Simulation summary

1. Zr5P2S4 [R-3m]: r²SCAN+D3(BJ) density of states within about 0.4 eV of the Fermi level 0.345 states/eV per atom
2. AuCuRhZn [F4̄3m], (110) surface plane, thickness t = 8.5 Å: r²SCAN density of states within about 0.2 eV of the Fermi level 0.336 states/eV per atom
3. Al₂CoFe, film with its surfaces parallel to the (110) planes, roughly 8 Å in thickness, outermost Co sites occupied by Ni: GGA-PBEsol density of states within about 0.2 eV of the Fermi level 0.841 states/eV per atom, spin polarisation near the Fermi level -37.31 %, largest spin moment on one atom 1.936 μB
4. HfW3N2 [P4mm], neutral W vacancy (site 3 of 3), 24-atom cell: BLYP density of states within about 0.4 eV of the Fermi level 0.480 states/eV per atom
5. Mo₂NiW₃ [Amm2], (010) surface plane, thickness t = 8.1 Å: GGA-PBEsol density of states within about 0.2 eV of the Fermi level 0.896 states/eV per atom
6. Al₃Ru₆TaTi₂ [P3̄m1], neutral missing ruthenium atom (VRu) (next to 4 Al, 3 Ta and 1 Ti), periodic cell with 36 atoms: vdW-DF-cx density of states within about 0.4 eV of the Fermi level 0.650 states/eV per atom
7. Ba₂LuO₆W [Fm3̄m], (110) surface plane, thickness t = 8.8 Å: N12 (remark: doubtful: it includes the strain energy of another functional's geometry) surface energy 1.2 J/m2
8. CaMg₅P₄ [P3̄m1], neutral missing phosphorus atom (VP) (next to 3 Ca and 4 Mg), 40-atom host supercell, chemical potentials taken from the elemental phases: PET-OMat-S (machine-learned potential) formation energy 3.1 eV
9. As₇GaIn₆ [P1], germanium replacing arsenic (GeAs) (site 3 of 4), sublattice concentration 1/14: r²SCAN substitution energy 1.5 eV
10. AgLa₆Mg₅ [Cmmm], (010) surface plane, thickness t = 16.5 Å: HSE work function 3.1 eV
11. Al₂Cu₃GaTe₆ [P31m]: r²SCAN transverse speed of sound in a polycrystal 2.001 km/s, elastic Debye temperature 220.6 K
12. Au₃La₃Y₂, film with its surfaces parallel to the (001) planes, film thickness ~11 Å, plane indexed on the ordered lattice: GGA-PBEsol work function 2.9 eV
13. F₆Li₂Sn [P4₂/mnm], neutral interstitial hydrogen (Hᵢ), 36-atom host supercell, chemical potentials taken from the elemental phases: SevenNet-l3i5 (machine-learned potential) (remark: doubtful) formation energy 0.8 eV
14. Fr3Bi [I4/mmm]: GGA-PBEsol volume 52 Å³/atom
15. AuPd₄Zn₅ [P4/mmm], (110) surface plane, thickness t = 4.1 Å: r²SCAN work function 4.6 eV
16. N₂ScY [Pmm2], antimony replacing nitrogen (SbN) (site 6 of 8), sublattice concentration 1/16: MACE-MPA-0+D3(BJ) (machine-learned potential) substitution energy 7.6 eV
17. B₃GaN₃P [P3m1], (112̄0) surface plane, thickness t = 5.8 Å: PET-OMAD-S (machine-learned potential) surface energy -0.4 J/m2
18. O₅VY₂ [C2/c], chromium replacing vanadium (Cr(V)), sublattice concentration 1/4: GGA-PBEsol net spin moment of the cell 5 μB, largest spin moment on one atom 1.555 μB
19. AgCo₃Nb₂ [Ama2]: GGA-PBEsol formation energy 0.1 eV/atom
20. GeSiTa₄ [P4/mcc], (101) surface plane, thickness t = 3.9 Å: GGA-PBEsol work function 4.3 eV
21. Ag₃P₁₁ [Cm], platinum replacing silver (PtAg) (site 3 of 3), sublattice concentration 1/6: HSE theoretical widest gap near the Fermi level 1.046 eV, theoretical gap between filled and empty levels 0.000 eV
22. MoSi2-type PdTi₂, bismuth replacing palladium (BiPd), sublattice concentration 1/9: r²SCAN+SOC (remark: doubtful) substitution energy 1.8 eV
23. Cu₈Se [I4/mmm], (100) surface plane, thickness t = 11.7 Å: GGA-PBEsol (remark: doubtful) density of states within about 0.2 eV of the Fermi level 0.278 states/eV per atom
24. RbVOBr4 [C2]: TPSSh theoretical gap between filled and empty levels 1.597 eV
25. AgCoCu₅ [R3m]: EAM (force field) elastic constant C44 24.95 GPa, Poisson's ratio (Hill average) 0.386, longitudinal speed of sound in a polycrystal 4.234 km/s, transverse speed of sound in a polycrystal 1.825 km/s, elastic Debye temperature 262.8 K
26. α-Br₄K₂Zn, neutral missing zinc atom (VZn), 28-atom host supercell, chemical potentials taken from the elemental phases: DFT-LDA (remark: doubtful: it includes the strain energy of another functional's geometry) formation energy 4.4 eV
27. O₂Ti(B), arsenic replacing oxygen (AsO) (site 2 of 4), sublattice concentration 1/24: HSE (remark: doubtful: a label or description may not fit the structure that was computed) mean distance from the doped site to its 2 nearest neighbours 2.291 Å
28. Co2Pd3Mn4 [C2/m]: GGA-PBEsol lattice constant a 10.75 Å, lattice constant b 3.811 Å, lattice constant c 5.933 Å, density 9.313 g/cm³, mean distance to the nearest neighbour 2.460 Å, β of the conventional cell 105.5 °
29. Chevrel-phase Mo₆S₈Y, neutral missing sulfur atom (VS) (next to 3 Mo and 1 Y), periodic cell with 30 atoms: r²SCAN+SOC density of states within about 0.4 eV of the Fermi level 0.346 states/eV per atom
30. GaIrRuV [F4̄3m]: BEEF-vdW (remark: doubtful: it includes the strain energy of another functional's geometry) formation energy -0.4 eV/atom
31. AsF₆K [C2/m], (010) surface plane, thickness t = 3.8 Å: HISS electron affinity 2.1 eV
32. GeHfSiTa₂ [Pmc2₁]: PET-MAD-S 1.6 (machine-learned potential) shear modulus (Hill average) 97.89 GPa, Young's modulus (Hill average) 244.5 GPa, highest zone-centre vibration of the computed cell 388.9 cm⁻¹, energy of mixing from HfTa2Si2 and HfTa2Ge2 in the P4/mbm structure -1.516 meV/atom, Poisson's ratio (Hill average) 0.249, longitudinal speed of sound in a polycrystal 4.787 km/s